DFT results

crystal	symmetry	case	theory	remark	net spin on the atom (in its Voronoi cell) [electrons]
diamond cubic Si	Fd-3m	Pt on Si's site next to interstitial F, charge 0, spin 1/2, about Cs symmetry, nucleus: Si with 1 F at 1.85 Å, 1 Pt at 2.25 Å and 2 Si at 2.34 Å, 2.25 Å from the atom with the most spin	PBEsol on HSE06 geometries	not a gapped ground state in this method; sensitive to the k-mesh	0.026